First-principles data

Formula; Space group; Case; Method; Remark; Result
ZnCuAl4O8; F-43m; at 8 GPa; PBEsol+U; -; net spin moment 0.07 Bohr magnetons per atom
CoMgPb; P4/nmm; -; PET-OMat-S (machine-learned potential); -; bulk modulus K 52 GPa
Cu5Ta3; Cmmm; -; GGA-PBEsol; -; "reflectance at 589 nm 56.48 %; n at 589 nm 2.854; extinction coefficient at 589 nm 3.373; n at 193 nm 1.561; extinction coefficient at 193 nm 2.245"
Cd2MgS6Zn3; P3m1; ordered, space group P3m1, 29% unlike pairs; r²SCAN; -; volume per atom 21.9 A^3/atom
ordered Mg1.5Zn0.5Cu; Cmmm; -; PET-OMAD-S (machine-learned potential); without LO-TO splitting; highest Γ-point phonon frequency 283 cm^-1
C16H22O8; P-1; -; GW (G0W0@r2SCAN); -; calculated band-gap energy 5.48 eV
W2MnPtNi2; P4mm; +1.6% biaxial strain in the (100) plane, other dimensions held; HSE; -; calculated band-gap energy 0.00 eV
AgCoCuNi; Pmm2; -; HSE; -; calculated band-gap energy 0.00 eV
LiAgCrO4; I-4; +3.6% uniaxial strain along [001]; GGA-PBEsol; -; calculated smallest direct gap 1.743 eV
carbon ditelluride (CTe2); Cmce; -; r2SCAN+rVV10; -; volume per atom 33.4 A^3/atom
CrMoAs2; Pmc21; at 12 GPa; LAK; -; calculated band-gap energy 0.00 eV
Pb3Te4Zn; P-43m; -; vdW-DF-C09; -; volume per atom 42.3 A^3/atom
SrMg2Cu2; I4/mmm; -; r²SCAN; -; E_form -0.05 eV atom⁻¹
ordered Pb2SnS1.5Se1.5; Cm; (100) biaxial strain, ε∥ = -1.5%, ε⊥ = 0; GGA-PBEsol; -; "strain energy 4.323 meV/atom; direction-averaged in-plane stress σip (positive for tension) -1.826 GPa"
Ag3NO3Se; R3c; +1.5% uniaxial strain along [1-100]; PET-MAD-S 1.6 (machine-learned potential); -; "strain energy 0.144 meV/atom; applied uniaxial stress (σ > 0 for tension) 0.255 GPa"
As2Ga7N2P3; R3m; -; r²SCAN; -; "D_calc 4.909 g/cm3; average nearest-neighbor distance ⟨dNN⟩ 2.208 angstrom; lattice parameter along the a axis 3.727 angstrom; lattice constant c 64.01 angstrom; avg. 1NN shell distance (Ga site) 2.280 angstrom"
Cr3CuPt4; P4/mmm; -; GGA-PBEsol; not the ground state; volume per atom 13.2 A^3/atom
MnFe3; R-3m; +2.4% uniaxial strain along [0001]; GGA-PBEsol; -; net spin moment 1.80 Bohr magnetons per atom
Zr2CrWTa4C8; P-1; +1.5% biaxial strain in the (001) plane; HSE; -; calculated band-gap energy 0.00 eV
Cs4Ag2AsP; Amm2; -; HSE; -; E_form -0.37 eV atom⁻¹
Cd3Pb2S6Sn; P3m1; -; M11; -; "calculated smallest direct gap 4.868 eV; median optical transition energy 7.832 eV"
CrHf5N6; C2/m; -; HSE; not the ground state; net spin moment 0.23 Bohr magnetons per atom
MnFe5Ga4; P4/mmm; -; GGA-PBEsol; -; "single-crystal elastic constant C13 165.6 GPa; single-crystal elastic constant C33 281.6 GPa; single-crystal elastic constant C44 146.0 GPa; maximum local spin moment 2.021 μB; ν (Hill average) 0.296; vL (polycrystal) 6.108 km/s"
Ti3HfCN3; P4/mmm; -; GFN1-xTB (tight binding); -; bulk modulus K 223 GPa
Li2MgS4Si; I-42m; -; GGA-PBEsol; -; volume per atom 19.7 A^3/atom
GeIr; Pnma; under +1.8% shear between [100] and [001]; vdW-DF2; -; "density of states within about 0.2 eV of the Fermi energy 0.488 states/eV per atom; strain energy 0.992 meV/atom; shear stress 1.000 GPa"
Al6TiW2; C222; at 3 GPa; SOGGA; -; density of states within about 0.2 eV of the Fermi energy 0.775 states/eV per atom
C8H28F10N4O2Ti2; P21/c; -; LC-ωPBE; not the ground state; "calculated smallest direct gap 7.511 eV; maximum local spin moment 0.000 μB"
In2Se6Zn3; R3; under uniaxial strain of +2.25% in the [11-20] direction; HSE; -; calculated band-gap energy 1.87 eV
zinc-blende ZnO; -; under +1.12% shear between [110] and [001]; rigid-ion Morse (force field); -; "strain energy 0.314 meV/atom; shear stress 0.772 GPa"
IrNi5; P4/mmm; -; GGA-PBEsol; -; net spin moment 0.43 Bohr magnetons per atom
C10H2CuF12O4; P-1; at 2 GPa; r2SCAN+D3(BJ); -; net spin moment 0.03 Bohr magnetons per atom